When MnIr6Al5 (Cmmm) is calculated with r²SCAN, the plasma energy is 4.16 eV, the v$_F$,rms is 8.23 ×10⁵ m/s, the ρ$_{0λ}$ product is 25.4 ×10⁻¹⁶ Ω m², the minimum plasma energy ħω_p is 3.96 eV, the maximum plasma energy ħω_p is 4.48 eV and the ρλ along the most favorable axis is 22.3 ×10⁻¹⁶ Ω m².
We ran r²SCAN on Dy$_3$NiGaSe$_7$ (P6$_3$) and found that its n(Dy 5d) per atom summed over filled states is 1.8, its n(Ni 3d) per atom summed over filled states is 8.5, its occupied Ni 3d band center relative to the valence band maximum is -2.31 eV, its n(Ga 4s) per atom summed over filled states is 1.0, its occupied Ga 4s band center relative to the valence band maximum is -7.45 eV and its n(Ga 4p) per atom summed over filled states is 1.8.